Compound; Space group; Case; Theory; Remark; Result
NO-covered Ni/Si-terminated NiSi(111); -; 1.16 nm² cell; rev-vdW-DF2; "the surface itself rearranges; lies above a mixture of thinner and denser layers in rev-vdW-DF2"; "surface work function at 6.0 adsorbates/nm² 6.13 eV; average QTAIM (Bader) charge per adsorbate at 6.0 nm⁻² -1.96 e"
adlayer of iPr-dad on Al/Ni-terminated NiAl(110); -; 1.64 nm² cell, iPr-dad: 1,4-diisopropyl-1,4-diazabutadiene; rev-vdW-DF2; -; "surface work function at 2.4 adsorbates/nm² 2.92 eV; average QTAIM (Bader) charge per adsorbate at 2.4 nm⁻² -1.53 e"
Os; #194; freestanding 1.08-nm-thick (0001)-oriented thin film, 5 atomic layers; r2SCAN; this method missed its lab check on elements' work functions; work function 5.30 eV
SiF adlayer on the Ir(111) surface; -; 1.03 nm² cell; rev-vdW-DF2; -; "surface work function at 7.8 adsorbates/nm² 5.80 eV; average QTAIM (Bader) charge per adsorbate at 7.8 nm⁻² 1.13 e; surface work function at 9.7 adsorbates/nm² 5.75 eV; average QTAIM (Bader) charge per adsorbate at 9.7 nm⁻² 1.13 e; surface work function at 10.7 adsorbates/nm² 5.77 eV; average QTAIM (Bader) charge per adsorbate at 10.7 nm⁻² 1.09 e"
initially unpassivated cubic TaN(100) with chlorine adsorbed to an areal density of 15.6 atoms/nm²; -; 0.77 nm² cell; r2SCAN+rVV10; "a rebuilt layer, which a real surface needn't reach; r2SCAN+rVV10's magnetism here may be an artefact; the slab may be too thin; the starting surface has a lower form"; "work function Φ 5.92 eV; work function shift with respect to the unmodified surface 2.79 eV"
pseudomorphic Al film on the bare Ti-terminated TiN(111) surface; -; 3 monolayers; r2SCAN+rVV10; the slab's magnetism may be an artefact; "work function Φ 4.20 eV; shortest adlayer–Ti(substrate) interatomic distance, first adlayer 2.81 Å; atoms-in-molecules (AIM) charge per atom of the first layer -0.36 e; size of the outermost atomic layer's Hirshfeld spin moment, per atom 0.00 μB"
rearranged form of bare C54-TiSi2(001), after adsorbing 3.8 H per nm²; -; 1.57 nm² cell; r2SCAN+rVV10; -; "work function Φ 4.27 eV; work function shift with respect to the unmodified surface -0.23 eV"
P adlayer on the Ru(0001) surface; -; 1.02 nm² cell; rev-vdW-DF2; -; "surface work function at 7.9 adsorbates/nm² 5.54 eV; average QTAIM (Bader) charge per adsorbate at 7.9 nm⁻² -0.03 e; surface work function at 9.8 adsorbates/nm² 5.52 eV; average QTAIM (Bader) charge per adsorbate at 9.8 nm⁻² -0.01 e; surface work function at 11.8 adsorbates/nm² 5.42 eV; average QTAIM (Bader) charge per adsorbate at 11.8 nm⁻² 0.01 e"
Rh; Fm-3m; free-standing 0.67 nm thick (110) film, 5 atomic layers, with 9.8 Cl atoms/nm² adsorbed in an ordered layer on the top face; r2SCAN; "this method missed its lab check on elements' work functions; magnetic here, unlike the bulk, perhaps spuriously"; average work function of the top and bottom surfaces 5.05 eV
initially clean Pt(111) after adsorption of 7.5 I atoms per nm²; -; 0.80 nm² cell; rev-vdW-DF2//r2SCAN+rVV10; "a rebuilt layer, which a real surface needn't reach; r2SCAN+rVV10 missed its lab check on level shifts; r2SCAN+rVV10's magnetism here may be an artefact"; "work function Φ 5.10 eV; work function shift with respect to the unmodified surface -0.83 eV"
single Hf atom on free-standing graphene with a six-atom vacancy (one ring removed) whose 6 edge atoms are substituted by N; -; where it lands, in a periodic sheet of 66 atoms; r2SCAN+rVV10; -; electron work function at the surface on the atom's side 4.13 eV
Cu; Fm-3m; free-standing 1.39 nm thick (110) film, 11 atomic layers; PBEsol on rescaled r2SCAN geometries; this method missed its lab check on elements' work functions; work function 4.41 eV